VAsCl (space group P3m1), (0001) biaxial strain, ε = +1%
functional: PBE+D3(BJ)
calculated electronic band gap: 0.00 eV

CoFeBaAs₂ (space group I4̄m2), (100) biaxial strain, ε = +2.4%
functional: PBE
unit-cell parameter c: 13.22 Å
mass density: 6.506 g cm⁻³
average nearest-neighbor distance: 2.547 Å
shortest As nearest-neighbour distance: 2.319 Å
maximum distance from As to its first-shell neighbors: 2.354 Å
strain component in the direction normal to (100): -1.406 %

TiZr₂Pb₃O₉ (space group Amm2), (100) biaxial strain, ε = -4.5%
functional: r2SCAN0
remark: doubtful: the step to a band edge, which was taken from another method's bands, may not hold here
calculated minimum direct band gap: 4.871 eV

β-GaS (space group P6₃/mmc)
functional: PBEsol+D3(BJ)
remark: without LO-TO splitting
highest phonon wavenumber at q = 0 (without LO–TO splitting): 379 1/cm
measured: highest zone-centre phonon 359.9 cm⁻¹ (β, 298 K, A1g mode, Raman)